Simulation summary

Ca4Ag3Ga in P4/mmm
functional: r2SCAN meta-GGA
electric field gradient (EFG) V<sub>zz</sub> at gallium nuclei: -4.32 ×10²¹ V/m²
quadrupole asymmetry parameter for gallium: 0.00
Ga NQCC (absolute value): 17.8 MHz
max. NQR freq. (Ga): 8.92 MHz

In<sub>2</sub>Pd<sub>3</sub>P in Cmcm, #63
functional: r2SCAN meta-GGA
electric field gradient (EFG) V<sub>zz</sub> at indium nuclei: -11.0 ×10²¹ V/m²
quadrupole asymmetry parameter for indium: 0.83
In NQCC (absolute value): 206 MHz
max. NQR freq. (In): 32.3 MHz
electric field gradient (EFG) V<sub>zz</sub> at phosphorus nuclei: 4.88 ×10²¹ V/m²
quadrupole asymmetry parameter for phosphorus: 0.33

Sc8As3PSe3 in R-3m
functional: r2SCAN meta-GGA
electric field gradient (EFG) V<sub>zz</sub> at arsenic nuclei: 1.44 ×10²¹ V/m²
quadrupole asymmetry parameter for arsenic: 0.58
As NQCC (absolute value): 10.8 MHz
max. NQR freq. (As): 5.71 MHz
electric field gradient (EFG) V<sub>zz</sub> at phosphorus nuclei: -0.15 ×10²¹ V/m²
quadrupole asymmetry parameter for phosphorus: 0.00

LiNbO3-type lithium osmate in R3c, #161
functional: r2SCAN meta-GGA
electric field gradient (EFG) V<sub>zz</sub> at lithium nuclei: 0.138 ×10²¹ V/m²
quadrupole asymmetry parameter for lithium: 0.00
Li NQCC (absolute value): 0.133 MHz
max. NQR freq. (Li): 0.066 MHz
electric field gradient (EFG) V<sub>zz</sub> at oxygen nuclei: 8.54 ×10²¹ V/m²
quadrupole asymmetry parameter for oxygen: 0.21

ordered Mg<sub>7</sub>Hf<sub>0.5</sub>Zr<sub>0.5</sub> in Pm, #6
functional: r2SCAN meta-GGA
electric field gradient (EFG) V<sub>zz</sub> at hafnium nuclei: 7.22 ×10²¹ V/m²
quadrupole asymmetry parameter for hafnium: 0.61
Hf NQCC (absolute value): 588 MHz
max. NQR freq. (Hf): 121 MHz
electric field gradient (EFG) V<sub>zz</sub> at zirconium nuclei: 1.97 ×10²¹ V/m²
quadrupole asymmetry parameter for zirconium: 0.99

Hf<sub>5</sub>Te<sub>4</sub> in I4/m, #87
functional: r2SCAN meta-GGA
electric field gradient (EFG) V<sub>zz</sub> at tellurium nuclei: 7.86 ×10²¹ V/m²
quadrupole asymmetry parameter for tellurium: 0.27

Sn<sub>3</sub>Ag<sub>2</sub>Ba<sub>3</sub> in Cmcm, #63
functional: r2SCAN meta-GGA
electric field gradient (EFG) V<sub>zz</sub> at silver nuclei: 15.1 ×10²¹ V/m²
quadrupole asymmetry parameter for silver: 0.26

Ag<sub>3</sub>TlS<sub>2</sub> in Pbcn, #60
functional: r2SCAN meta-GGA
electric field gradient (EFG) V<sub>zz</sub> at thallium nuclei: 7.98 ×10²¹ V/m²
quadrupole asymmetry parameter for thallium: 0.97
electric field gradient (EFG) V<sub>zz</sub> at sulfur nuclei: -3.30 ×10²¹ V/m²
quadrupole asymmetry parameter for sulfur: 0.65
S NQCC (absolute value): 5.54 MHz
max. NQR freq. (S): 2.96 MHz

Pb2Cu(BO3)2 in P2_1/c
functional: r2SCAN+U
electric field gradient (EFG) V<sub>zz</sub> at lead nuclei: -17.6 ×10²¹ V/m²
quadrupole asymmetry parameter for lead: 0.14
electric field gradient (EFG) V<sub>zz</sub> at copper nuclei: -6.98 ×10²¹ V/m²
quadrupole asymmetry parameter for copper: 0.16
Cu NQCC (absolute value): 37.1 MHz
max. NQR freq. (Cu): 18.6 MHz

NiPt2 in Pnma
functional: r2SCAN meta-GGA
electric field gradient (EFG) V<sub>zz</sub> at nickel nuclei: -1.84 ×10²¹ V/m²
quadrupole asymmetry parameter for nickel: 0.06
Ni NQCC (absolute value): 7.20 MHz
max. NQR freq. (Ni): 3.60 MHz

TaCuF<sub>6</sub> in I4/m, #87
functional: r2SCAN meta-GGA
electric field gradient (EFG) V<sub>zz</sub> at copper nuclei: 0.057 ×10²¹ V/m²
quadrupole asymmetry parameter for copper: 0.09
Cu NQCC (absolute value): 0.305 MHz
max. NQR freq. (Cu): 0.153 MHz
electric field gradient (EFG) V<sub>zz</sub> at tantalum nuclei: 0.64 ×10²¹ V/m²
quadrupole asymmetry parameter for tantalum: 0.04

AlPd<sub>5</sub>Si in P4/mmm, #123
functional: r2SCAN meta-GGA
electric field gradient (EFG) V<sub>zz</sub> at aluminum nuclei: -0.36 ×10²¹ V/m²
quadrupole asymmetry parameter for aluminum: 0.00
Al NQCC (absolute value): 1.27 MHz
max. NQR freq. (Al): 0.381 MHz
electric field gradient (EFG) V<sub>zz</sub> at silicon nuclei: -0.21 ×10²¹ V/m²
quadrupole asymmetry parameter for silicon: 0.00

SrSc2MgAu4 in R-3m
functional: r2SCAN meta-GGA
electric field gradient (EFG) V<sub>zz</sub> at strontium nuclei: -2.84 ×10²¹ V/m²
quadrupole asymmetry parameter for strontium: 0.00
Sr NQCC (absolute value): 21.0 MHz
max. NQR freq. (Sr): 3.49 MHz
electric field gradient (EFG) V<sub>zz</sub> at scandium nuclei: 3.64 ×10²¹ V/m²
quadrupole asymmetry parameter for scandium: 0.00

PdFrPo in C2/m, #12
functional: r2SCAN+rVV10
electric field gradient (EFG) V<sub>zz</sub> at polonium nuclei: -78.5 ×10²¹ V/m²
quadrupole asymmetry parameter for polonium: 0.23

Ag<sub>3</sub>Y<sub>7</sub> in P6<sub>3</sub>mc, #186
functional: r2SCAN meta-GGA
electric field gradient (EFG) V<sub>zz</sub> at silver nuclei: 14.0 ×10²¹ V/m²
quadrupole asymmetry parameter for silver: 0.26

Sr<sub>2</sub>IBrF<sub>2</sub> in P4mm, #99
functional: r2SCAN+rVV10
electric field gradient (EFG) V<sub>zz</sub> at iodine nuclei: 0.83 ×10²¹ V/m²
quadrupole asymmetry parameter for iodine: 0.00
I NQCC (absolute value): 13.8 MHz
max. NQR freq. (I): 4.14 MHz
electric field gradient (EFG) V<sub>zz</sub> at bromine nuclei: -7.26 ×10²¹ V/m²
quadrupole asymmetry parameter for bromine: 0.00